First-principles data

[r2SCAN meta-GGA] orthorhombic CuO6Sc3 (Imma): formation energy per atom = -3.0 eV atom⁻¹
[r2SCAN meta-GGA] monoclinic C2Cs9I7N2 (P2/m): formation energy per atom = -1.4 eV atom⁻¹